Calculations on HfTiN₂(101̄1) surface (R3̄m) (outermost layer a half-occupied layer of Ti, subsurface N) with DFT-r2SCAN yield a work function of 3.42 eV.

With DFT-r2SCAN, we obtain for Y₂Co₂In(001) surface (Cmmm) (outermost layer Co₂In, subsurface 2 Y) a work function of 4.14 eV.